First-principles data

formula  case  method  remark  quadrupole coupling C_Q of ²H [MHz]  field-gradient asymmetry η
a-InGaZnO4 at a low density of 5.24 g/cm³  H atom (neighbours Ga at 1.62 Å (which has 4 O); nearest O at 2.50 and 2.51 Å) at interstitial H (charge -1; as H on metal; nearest metals Ga at 1.6 Å, Zn at 2.4 Å, Zn at 2.4 Å, Zn at 2.8 Å and In at 3.0 Å)  HSE06 on r2SCAN geometries  such values missed their lab check, which had only other elements; a learned potential made the glass; usually not the lowest form at this charge  0.061  0.15
amorphous 1:1:4 indium-gallium-zinc oxide  H atom (neighbours Ga at 1.61 Å (which has 3 O), Zn at 2.04 Å (4 O), Zn at 2.21 Å (4 O); nearest O at 2.52 and 2.60 Å) at an O vacancy holding two H (charge 0; as two H on metals; the missing O was bonded to 2 Ga and 1 Zn; nearest metals Zn at 1.9 Å, Ga at 1.9 Å, Ga at 2.1 Å, Ga at 3.0 Å and Ga at 3.1 Å)  LAK on r2SCAN geometries  such values missed their lab check, which had only other elements; a learned potential made the glass; includes a lasting rearrangement of the glass  0.067  0.20
amorphous 1:1:2 indium-gallium-zinc oxide  H atom (of a hydroxyl; nearest O at 0.981 and 1.90 Å; its O has Ga at 1.95 Å (which has 4 O), Zn at 2.01 Å (4 O), In at 2.35 Å (5 O)) at interstitial H (charge +1; as a hydroxyl; nearest metals Ga at 2.5 Å, Zn at 2.6 Å, Zn at 2.6 Å, Ga at 2.7 Å and In at 2.7 Å)  LAK on r2SCAN geometries  such values missed their lab check, which had only other elements; a learned potential made the glass  0.242  0.04
amorphous 3:1:1 indium-gallium-zinc oxide  H atom (neighbours Zn at 1.78 Å (which has 4 O), In at 1.79 Å (4 O); nearest O at 2.44 and 2.59 Å) at an O vacancy holding two H (charge 0; as two H on metals; the missing O was bonded to 2 In and 2 Zn; nearest metals Zn at 1.9 Å, In at 2.2 Å, Zn at 2.5 Å, In at 2.5 Å and Zn at 3.0 Å)  r²SCAN  such values missed their lab check, which had only other elements; a learned potential made the glass  0.058  0.42
amorphous 3:1:2 indium-gallium-zinc oxide  H atom (of a hydroxyl; nearest O at 0.966 and 2.64 Å; its O has In at 2.17 Å (which has 6 O), In at 2.27 Å (5 O); H at 1.98 Å) at an O vacancy holding two H (charge +2; as one H on metal and a hydroxyl; the missing O was bonded to 2 In and 1 Ga; nearest metals Ga at 1.8 Å, In at 2.2 Å, In at 2.4 Å, Ga at 3.4 Å and Zn at 3.5 Å)  r²SCAN  such values missed their lab check, which had only other elements; a learned potential made the glass  0.303  0.03
amorphous InGaO_x (In/Ga = 3/1)  H atom (neighbours Ga at 1.67 Å (which has 4 O), In at 2.01 Å (5 O); nearest O at 2.71 and 2.74 Å) at an O vacancy holding one H (charge -1; as H on metal; the missing O was bonded to 3 In and 1 Ga; nearest metals In at 2.0 Å, Ga at 2.1 Å, In at 2.5 Å, In at 3.3 Å and In at 3.6 Å)  HSE06 on r2SCAN geometries  such values missed their lab check, which had only other elements; a learned potential made the glass; it may ionize in a larger cell; metals trap two of the electrons, and in HSE06 such forms are almost never as stable as charge +1; includes a lasting rearrangement of the glass  0.073  0.09
amorphous GaZnO_x (Ga/Zn = 1/1)  H atom (neighbours Zn at 1.66 Å (which has 3 O), Zn at 1.88 Å (4 O); nearest O at 2.56 and 2.57 Å) at interstitial H (charge -1; as H on metal; nearest metals Zn at 1.7 Å, Zn at 1.9 Å, Zn at 2.3 Å, Zn at 2.8 Å and Zn at 3.0 Å)  r²SCAN  such values missed their lab check, which had only other elements; a learned potential made the glass; usually not the lowest form at this charge; includes a lasting rearrangement of the glass  -0.034  0.89